We ran PBEsol+D3(BJ) on an As-on-S substitution in MgCdSTe (I2₁2₁2₁) (1 in 8) (remark: doubtful: it includes the strain energy of another functional's geometry) and found that its substitution energy is 2.85 eV.

When Pb substituting for Ge (site 3 of 3) in Ge3Si (Pmma) (1 in 24) is calculated with MACE-MPA-0 (machine-learned potential), the substitution energy is 1.07 eV.

When a Ba-on-Ca substitution in calcium disilicide (I4₁/amd) (1 in 10) is calculated with GGA-PBEsol, the substitution energy is 0.26 eV.

When Sb substituting for Ge in Mg4Ir2GeSi (P-6m2) (1 in 4) is calculated with MS-B86bl (remark: doubtful: it includes the strain energy of another functional's geometry), the substitution energy is 0.49 eV.

When Br substituting for Te in Cd5S3Te2 (Cm) (1 in 6) is calculated with r²SCAN+rVV10 (remark: doubtful: it includes the strain energy of another functional's geometry), the substitution energy is 0.18 eV.

We ran GGA-PBEsol on a Br-on-Te substitution in La₄SbAs₂Te (P2/m) (1 in 4) and found that its substitution energy is -0.20 eV.

We ran LDA on As substituting for Ge (6-fold site) in CuMn2Ge2 (P2/c) (1 in 12) (remark: doubtful: it includes the strain energy of another functional's geometry) and found that its substitution energy is -0.08 eV.

When a Ti-on-Al substitution (site 3 of 4) in Al₄PAs₃ (Pmn2₁) (1 in 16) is calculated with HSE06 (remark: doubtful: it includes the strain energy of another functional's geometry), the substitution energy is 0.59 eV.